| compound | case | method | remark | net atoms-in-molecules (AIM) charge of the adsorbate [e] | Δφ on adsorption [eV] | top harmonic vibrational frequency of the adsorbed species [cm^-1] |
|---|---|---|---|---|---|---|
| CH3OH adsorbed on the Mo(110) surface precovered with 3.6 × 10^14 PF3/cm² | 1.12 nm² cell | rev-vdW-DF2 | - | 0.07 | -0.29 | 3428 |
| NH2NH on Rh(211) with 1.7 preadsorbed MeCp ligands per nm² | 1.78 nm² cell | rev-vdW-DF2 | the layer has a lower arrangement that the search missed | -0.20 | -0.14 | 3347 |